Simulation summary

- TaCu, (101) film, ≈10-Å-thick layer, film plane {221} in the underlying cubic frame: MS-B86bl D(E) averaged from about 0.2 eV below to about 0.2 eV above EF 0.780 states/eV per atom
- Ga₂AlN₂As (Imm2): DFT-PBEsol D(E) averaged from about 0.2 eV below to about 0.2 eV above EF 0.123 states/eV per atom, Voigt–Reuss–Hill shear modulus 55.91 GPa, E_VRH 146.6 GPa, Poisson's ratio νH in the Hill approximation 0.311, Vickers hardness (empirical model) 8.443 GPa, polycrystalline longitudinal elastic wave velocity vl 6.264 km s⁻¹